## hexagonal Al₅C₃N(0001)/orthorhombic ScAlN₂(100) [wurtzite (11-20)]
r2SCAN+rVV10 results
work of separation: 1.60 J/m²
shortest distance across: 1.93 Å
interface dipole: 1.22 eV

## Fm-3m ZrC(100) on Pm-3m Po(100)
r2SCAN+rVV10 results
work of separation: 0.864 J/m²
shortest distance across: 3.27 Å
contact potential: -0.474 eV

## tetragonal MgF₂(110)/trigonal HfS₂(0001), lattice match 2
r2SCAN+rVV10 results
work of separation: 0.235 J/m²
shortest distance across: 2.94 Å
interface dipole: 0.0668 eV

## P-4m2 InGaP2(100) [zincblende (110)] on P-4m2 AlInP2(100) [zincblende (110)]
r2SCAN+rVV10 results
work of separation: 2.10 J/m²
shortest distance across: 2.36 Å
interface dipole: 0.0925 eV

## hexagonal Ti(10-10)/orthorhombic AlGaN₂(010) [wurtzite (10-10)], lattice match 2
r2SCAN+rVV10 results
remark: this method failed a lab check: work of separation
work of separation: 3.40 J/m²

## cubic CaF₂(110)/orthorhombic GdGaO₃(001)
r2SCAN+rVV10 results
work of separation: 1.29 J/m²
shortest distance across: 2.23 Å
interface dipole: -1.55 eV

## trigonal BaSb₂O₆(11-20)/rhombohedral MgB₉N(0001)
r2SCAN+rVV10 results
work of separation: 3.27 J/m²
shortest distance across: 1.42 Å
interface dipole: -0.520 eV

## Im-3m Mo(111) on R-3 ZnGeO3(0001)
r2SCAN+rVV10 results
remark: this method failed a lab check: work of separation
work of separation: 2.00 J/m²

## orthorhombic CaTiO₃(100)/cubic LaAlO₃(110)
r2SCAN+rVV10 results
work of separation: 3.27 J/m²
shortest distance across: 1.91 Å
interface dipole: -0.209 eV

## cubic ScSb(100)/cubic MgO(100)
r2SCAN+rVV10 results
remark: this method failed a lab check: work of separation
work of separation: 0.738 J/m²

## Fm-3m NaCl(100) on P4/nmm PrOCl(001), fit 2
r2SCAN+rVV10 results
work of separation: 0.171 J/m²
shortest distance across: 3.29 Å
interface dipole: -0.0431 eV

## cubic CaO(100)/tetragonal BaS₃(001)
r2SCAN+rVV10 results
work of separation: 0.247 J/m²
shortest distance across: 3.09 Å
interface dipole: -0.168 eV

## orthorhombic BiNbO₄(010)/cubic Si(110)
r2SCAN+rVV10 results
work of separation: 1.49 J/m²
shortest distance across: 1.62 Å
interface dipole: -2.79 eV

## Fm-3m LiF(100) on Pnma P2O5(100)
r2SCAN+rVV10 results
work of separation: 0.156 J/m²
shortest distance across: 2.16 Å
interface dipole: 0.144 eV

## tetragonal Ba₄Sb₂O(101)/rhombohedral Al₂O₃(01-12), lattice match 2
r2SCAN+rVV10 results
work of separation: 1.06 J/m²
shortest distance across: 1.80 Å
interface dipole: -1.67 eV

## trigonal BeF₂(10-10)/orthorhombic Ge₂ON₂(010)
r2SCAN+rVV10 results
work of separation: 1.79 J/m²
shortest distance across: 1.68 Å
interface dipole: 0.672 eV

## cubic MgO(100)/cubic RuSe₂(100)
r2SCAN+rVV10 results
work of separation: 0.453 J/m²
shortest distance across: 2.92 Å
interface dipole: -0.336 eV

## cubic Cu(111)/cubic Li₃Sb(111)
r2SCAN+rVV10 results
remark: this method failed a lab check: work of separation
work of separation: 1.17 J/m²

## I4/m Zr5Te4(110) on P21/c Ba2Bi2O5(100)
r2SCAN+rVV10 results
remark: this method failed a lab check: work of separation
work of separation: 1.11 J/m²

## cubic GaP(110)/orthorhombic AlInN₂(100) [wurtzite (11-20)]
r2SCAN+rVV10 results
work of separation: 1.28 J/m²
shortest distance across: 1.73 Å
interface dipole: 0.648 eV

## cubic Au(111)/tetragonal Mo₅Ge₃(110)
r2SCAN+rVV10 results
work of separation: 2.93 J/m²
shortest distance across: 2.69 Å
contact potential: 0.854 eV

## cubic Pt(110)/cubic FeCo(110)
r2SCAN+rVV10 results
work of separation: 4.94 J/m²
shortest distance across: 2.48 Å
contact potential: 0.404 eV

## cubic ZnRh₂O₄(110)/tetragonal InGaAs₂(100) [zincblende (110)]
r2SCAN+rVV10 results
work of separation: 2.41 J/m²
shortest distance across: 1.83 Å
interface dipole: 0.478 eV

## P212121 BaSiO3(001) on P-31m PbSb2O6(11-20)
r2SCAN+rVV10 results
work of separation: 1.16 J/m²
shortest distance across: 2.09 Å
interface dipole: -2.60 eV